DFT results

Sb₃AsSe₃ [No. 166], at the lattice parameters of Sb₃AsTe₃ by rev-vdW-DF2 → near-Fermi-level density of states (DOS, window half-width ≈ 0.4 eV) 0.203 states/eV per atom
NiPtSr₂O₆ [No. 148] by DFT-HSE06 → theoretical electronic band gap 0.70 eV
infinite-layer CuSrO₂, (100) in-plane biaxial strain of -2.4% by DFT-r2SCAN → near-Fermi-level density of states (DOS, window half-width ≈ 0.2 eV) 0.174 states/eV per atom, average electron speed at the Fermi level 6.876 10⁵ m/s, strain-induced change in total energy 11.11 meV per atom, average in-plane normal stress (+ tensile, − compressive) -5.913 GPa
Y₂S₂Se [No. 12] by DFT-PBEsol → ΔHf -2.04 eV atom⁻¹
MnV5B8 [C2], -1.5% biaxial strain in the (100) plane, other dimensions held by DFT-HSE06 → net magnetization 0.21 μB per atom
B2 RuV, relaxed from P4/mmm by DFT-PBEsol → near-Fermi-level density of states (DOS, window half-width ≈ 0.2 eV) 1.610 states/eV per atom, average electron speed at the Fermi level 3.075 10⁵ m/s, arithmetic mean of the Voigt and Reuss shear moduli 84.92 GPa, Hill Young's modulus EH 231.1 GPa, elastic stiffness coefficient c11 355.2 GPa, elastic stiffness coefficient c12 236.6 GPa
Nb₂Ta₃V₂C₇ [No. 160], uniaxial strain ε = +2.4% along [0001] by PET-OMAD-S (machine-learned potential) → mean atomic volume 10.5 Å3/atom
Sc6WO12 [R-3], at 3 GPa by DFT-HSE06 → theoretical Eg^dir 4.358 eV
Zr₂Hf₂S₅Se₃ [No. 6], [100], [010] shear strain component = +3% by DFT (LDA) → hole conductivity effective mass (directional harmonic mean) 0.256 mₑ
NiLuC₂ [No. 129], at the lattice parameters of ScNiC₂ by DFT-r2SCAN → K0 252 GPa
MoMg₃O₆ [No. 146] by MACE-MPA-0 (machine-learned potential) → arithmetic mean of the Voigt and Reuss shear moduli 67.61 GPa, Hill Young's modulus EH 173.9 GPa, elastic stiffness coefficient c11 250.8 GPa, elastic stiffness coefficient c12 106.5 GPa, elastic stiffness coefficient c13 73.77 GPa, elastic stiffness coefficient c33 217.3 GPa
PtRh3Cu2Al10 [Amm2] by PET-MAD-S 1.6 (machine-learned potential) → ΔHf -0.63 eV atom⁻¹
Sr₃Ga₃Ge₂TaO₁₄ [No. 150], (0001) in-plane biaxial strain of +2% by DFT-PBEsol → theoretical electronic band gap 3.45 eV
TiBaO₃ [No. 38] by DFT (LDA) (remark: doubtful) → hole conductivity effective mass (directional harmonic mean) 1.181 mₑ
Y3GeC [Pm-3m] by PET-OMat-S (machine-learned potential) (remark: without LO-TO splitting) → top zone-centre optical mode 432 cm⁻¹
AgAu5In4Sb4 [P-1] by DFT-r2SCAN → maximum distance from In to its first-shell neighbors 2.902 angstrom
Mn5Fe2Co3 [P4/mmm], +2% biaxial strain in the (100) plane by DFT-PBEsol → spin polarization near EF 77.28 %, maximum local spin moment 2.678 μB, strain-induced change in total energy 7.963 meV per atom, average in-plane normal stress (+ tensile, − compressive) 5.675 GPa
GeInGaTe₄, 2D form, at the lattice parameters of GeBiGaTe₄ by DFT-HSE06 → theoretical electronic band gap 0.00 eV
LaPb₃Se₄ [No. 65] by r2SCAN+rVV10 → near-Fermi-level density of states (DOS, window half-width ≈ 0.2 eV) 0.368 states/eV per atom
Au₃FeTi₄ [No. 123], (110) in-plane biaxial strain of -1.5% by TM → theoretical electronic band gap 0.00 eV
Ni5In3 [Cmmm] by DFT-r2SCAN → mean atomic volume 13.9 Å3/atom
ZnAg₂IrSc₄ [No. 166], external pressure of 4 GPa by DFT-r2SCAN → mean atomic volume 18.0 Å3/atom
YMnRh2 [P4/mmm] by PBEsol+DMFT → largest paramagnetic-state d-shell local moment at long times 4.026 μB, largest instantaneous d-electron local moment 4.119 μB
AgPdNb [No. 107], at the lattice parameters of ZrPdAg by DFT-PBEsol (remark: doubtful: the average over energy may be far from the value at the Fermi level itself, and can even change the other way) → near-Fermi-level density of states (DOS, window half-width ≈ 0.2 eV) 0.657 states/eV per atom
Tb12Fe2Cd3 [I4/mmm] by DFT-PBE → ΔHf -0.12 eV atom⁻¹
HfTi2PdNi3P4 [Pm], at 4 GPa by DFT-r2SCAN → maximum distance from Ni to its first-shell neighbors 2.866 angstrom, relative volume change -2.228 %
Ga₂Y [No. 141] by GAM → near-Fermi-level density of states (DOS, window half-width ≈ 0.2 eV) 0.498 states/eV per atom
BiCuTe [No. 15] by r2SCAN+SOC → near-Fermi-level density of states (DOS, window half-width ≈ 0.4 eV) 0.270 states/eV per atom
ZnLa2PbO6 [R-3] by MACE-MPA-0 (machine-learned potential) (remark: without LO-TO splitting) → top zone-centre optical mode 564 cm⁻¹
AuAlMn₂ [No. 123] by DFT-r2SCAN → theoretical electronic band gap 0.00 eV
Al₄Co₂Mn [No. 166] by DFT (LDA) → near-Fermi-level density of states (DOS, window half-width ≈ 0.2 eV) 0.451 states/eV per atom, spin polarization near EF -16.18 %, maximum local spin moment 2.561 μB, magnetocrystalline anisotropy energy (positive for an easy axis) 0.005 meV per atom, E_MCA/V (easy axis positive) 0.065 MJ/m³, atomic orbital magnetic moment (most magnetic element) 0.022 μB
W2Sn3S6Se4 [P3m1] by r2SCAN+rVV10 → near-Fermi-level density of states (DOS, window half-width ≈ 0.4 eV) 0.226 states/eV per atom